* Sr5Cu6O8 in Im-3m: r2SCAN shear modulus 45 GPa, E-modulus 118 GPa
* InZr3S6 in R-3: r2SCAN+rVV10 shear modulus 19 GPa, E-modulus 48 GPa
* Li2ZnF4 in Fd-3m: PBEsol shear modulus 24 GPa, E-modulus 65 GPa
* Ba8Sr8Y8Al5Si3O37N3 in P1: r2SCAN shear modulus 66 GPa, E-modulus 164 GPa
* Ta4W3C6 in R3: r2SCAN shear modulus 206 GPa, E-modulus 514 GPa
* calcium ferrite-type SrSc2O4: r2SCAN shear modulus 90 GPa, E-modulus 227 GPa
* InAl(BO3)2 in R-3: r2SCAN shear modulus 107 GPa, E-modulus 271 GPa
* Sr3SnNb8O24 in C2: r2SCAN shear modulus 52 GPa, E-modulus 134 GPa